First-principles data

Calculations on rhombohedral LaSe5Y4 (R-3m, No. 166) with PET-OMAD-S (machine-learned potential) yield an atomic volume of 23.8 Å^3/atom.
With SOGGA11, we obtain for cubic Co2GeSi3 (Pn-3m, No. 224) an atomic volume of 13.7 Å^3/atom.
Calculations on orthorhombic Bi2GaIn2P (F222, No. 22) with PBEsol yield an atomic volume of 31.3 Å^3/atom.
Calculations on orthorhombic Au5LuY2 (Amm2, No. 38) with PET-OMAD-S (machine-learned potential) yield an atomic volume of 21.2 Å^3/atom.